Computed values

Calculations on the reaction Mo(PhMe)2* + O* → Mo(cyclo[C(CH2)CHCHCHCHCH])(PhMe)* + OH* on Mo(110) precovered with 9.1 O per nm² (periodic surface cell of 1.75 square nanometres) with optB88-vdW//rev-vdW-DF2 (remark: the same calculation in rev-vdW-DF2 missed its lab check on clean surfaces' barriers; includes a transfer of charge that depends on the cell, and is probably overstated; the barrier may be too high, as the path starts above the reactants' lowest state) yield a ΔE‡ from the separately adsorbed reactants of 2.09 eV. With RPBE//rev-vdW-DF2, we obtain for the reaction NH3* + F* → NH2* + HF* on Ru(0001) precovered with 13.8 O per nm² (periodic surface cell of 1.02 square nanometres) (remark: the layer rearranges into a higher form than its reference, and a lower one may exist) a ΔE‡ from the separately adsorbed reactants of 0.34 eV, a reverse activation barrier from the separately adsorbed products of 0.85 eV and a transition-state energy relative to that on the clean surface, both referenced to the gas phase of 1.94 eV.